{"compound": "OH-terminated amorphous SiO2 (4.1 OH nm⁻²)", "system": "methoxo(methyl)bis(methylcyclopentadienyl)hafnium adsorbed on a full inhibitor layer of acetic acid (bound by AcOH + OH* → C2H3O2* + H2O; 3.4 per nm²), 1.45 nm² cell", "method": "transition-state theory on optB88-vdW//r²SCAN+rVV10", "remark": "not checked against measurements; one patch of a glass that a learned potential made; the slab has a lower form; with estimated vibrations", "activation energy for molecular desorption from the Arrhenius equation at 250 °C [eV]": 1.02, "log10 of the first-order rate constant for molecular desorption in s⁻¹ at 150 °C": 6.6, "log10 of the first-order rate constant for molecular desorption in s⁻¹ at 250 °C": 8.9, "log10 of the first-order rate constant for molecular desorption in s⁻¹ at 350 °C": 10.5}